Calculations on Pt substituting for Ni in NiCr2O4 [I41/amd] (1 in 4) with BEEF-vdW (remark: doubtful) yield a N(E) within ~0.4 eV of E_F of 0.598 states/eV per atom, a spin polarisation in the vicinity of the Fermi level of 11.12 %, a net μ_spin per cell of 21.59 μ_B and a maximum atom-resolved spin moment of 2.668 μ_B. With r²SCAN, we obtain for Sc3Se [#1] a N(E) within ~0.4 eV of E_F of 1.092 states/eV per atom. With r²SCAN, we obtain for neutral V_{Pt} (site 1 of 5) in PdPt14Ru [#123] (32-atom host supercell, chemical potentials taken from the elemental phases) an E_f of 0.43 eV. With HSE, we obtain for Al3Ag8(001) surface [#12] (d_slab = 10.1 Å) a workfunction of 4.12 eV. With PET-OMat-S (machine-learned potential), we obtain for Y2GaTe [Cmcm] a K_0 of 62 GPa. With MACE-MPA-0+D3(BJ) (machine-learned potential), we obtain for GaHg2NaO4 [#121] a G_H of 15.93 GPa, a modulus of elasticity (Hill average) of 44.59 GPa, an elastic stiffness constant C11 of 95.65 GPa, an elastic stiffness constant C12 of 67.09 GPa, an elastic stiffness constant C13 of 70.00 GPa and an elastic stiffness constant C33 of 72.93 GPa. With GGA-PBEsol, we obtain for Au_{Pb} (6-fold site) in PbS [#11] (1 out of 16) an energy of substitution of 1.77 eV. With r²SCAN, we obtain for Co8V5(10-11) surface [#166] (d_slab = 7.8 Å) (remark: doubtful) a N(E) within ~0.2 eV of E_F of 1.005 states/eV per atom, a spin polarisation in the vicinity of the Fermi level of -21.57 % and a maximum atom-resolved spin moment of 2.297 μ_B. Calculations on GeSi2(010) surface [#11] (d_slab = 7.8 Å, hydrogen termination) with r²SCAN yield a surface energy referenced to the bulk and molecular H2 of 0.195 J m-2. With BEEF-vdW, we obtain for AuPt2Ba6 [#162] a N(E) within ~0.2 eV of E_F of 0.659 states/eV per atom. Calculations on TiCu2F6 [#162] with GGA-PBEsol yield an E_f of -2.28 eV per atom. Calculations on Cu2P(111) surface [#225] (d_slab = 15.6 Å) with GGA-PBEsol yield an E_surf of 0.84 J m-2. With GGA-PBEsol, we obtain for Tl2CaBr4(001) surface [#12] (d_slab = 15.8 Å) a theoretical minimum vertical band gap of 3.344 eV. Calculations on BiSnIn(11-20) surface [#156] (d_slab = 8.5 Å) with HSE (remark: doubtful: it includes the strain energy of another functional's geometry) yield an E_surf of 0.29 J m-2. With HSE, we obtain for As_{Si} in Ga2LaSi2 [#164] (1 out of 18) (remark: doubtful: it includes the strain energy of another functional's geometry) an energy of substitution of -0.83 eV. With optB86b-vdW, we obtain for Sb_{Ge} (12-fold site) in V10Ge7 [#162] (1 out of 14) a N(E) within ~0.4 eV of E_F of 0.851 states/eV per atom.